Calculated properties

Task: estimate the DFT (r2SCAN) result for N on S's site next to a vacancy of W in 2H-WS2 (P63/mmc) (2H polytype, at the measured lattice, charge 0, Cs symmetry).
Answer: length of the defect's N-S bond 1.814 angstrom and net spin magnetic moment 1 μ_B